DFT results

crystal & space group & method & result \\
\hline
Sc4PdCo3 & R-3m & DFT (PBEsol) & near-Fermi-level density of states (DOS, window half-width ≈ 0.2 eV) 0.658 states/eV per atom \\
SnIn3Cu2 & #65 & DFT (PBEsol) & near-Fermi-level density of states (DOS, window half-width ≈ 0.2 eV) 0.420 states/eV per atom \\
Au3Zr & #59 & vdW-DF2 & E_f -0.48 eV/atom \\
Al4Co8Nb3Ti & #221 & MACE-MPA-0 (machine-learned potential) & E_f -0.46 eV/atom \\